DFT results

Crystal  Space group  System  Functional  Remark  Result
InAl5As6  R3  neutral vacancy on the As sublattice (V_As) (site 4 of 4), 24-atom supercell  MS1  doubtful  net spin magnetic moment per cell 1.001 μB
Ba3In2AsP3  Cm  -  r²SCAN  -  harmonic average of the effective mass of holes over crystal directions 0.419 m₀; ΔE_mix vs. C2/m Ba3In2As4 and C2/m Ba3In2P4 12.05 meV/atom
Fr2VBr6  Fm-3m  -  rMS-RPBEl  doubtful: the run may have ended in a false, metastable or unconverged electronic or spin state  electronic density of states near the Fermi level (within about 0.4 eV) 0.464 states/eV per atom; spin polarization near the Fermi level 98.95 %
Ga2SiSe  I-42d  (110) surface, 6.0 Å film  HISS  -  ionisation energy 5.61 eV
TiSn4S9Se  Cm  -  r2SCAN+D3(BJ)  -  m_e* 0.86 m₀
MgNbOsGa  F-43m  -  PBEsol+DMFT  -  largest persistent d-electron local moment in the paramagnet 0.000 μB; largest instantaneous d-shell moment m_inst 1.694 μB
ordered AlAs0.6Sb0.4(11-20) slab  R3m  4.1-Å-thick slab  HSE  -  ionisation energy 5.89 eV
CuZnGaSe3(010) slab  Cm  4.0-Å-thick slab  r²SCAN  -  electron affinity (EA) 3.43 eV